RPBE on rescaled r2SCAN geometries predicts that cleavage through a sheet of As on Cu sites in the (100) plane of Cu (space group #225) (1 As per 4 primitive in-plane unit cells (planar density 3.92 × 10¹⁴ cm⁻²), electrically neutral cell, fracture plane between layers initially 1.79 Å apart) (remark: the same calculation in r2SCAN missed its lab check) has a change in the relaxed work of separation per As atom (its segregation energy from the crystal to the new surface, negative if it embrittles) of -0.94 eV and a relative change in the relaxed work of separation (from the pure crystal's) of -22.5 %.